Simulation summary

- Hg6Te5Se [Pm]: DFT (PBEsol) cell volume per atom 34 Å³ per atom
- BaAuSn3 [I4mm], (100) surface, 7.5 Å film: DFT (r2SCAN) (remark: doubtful) DOS near E_F (about ±0.2 eV) 0.524 states/eV per atom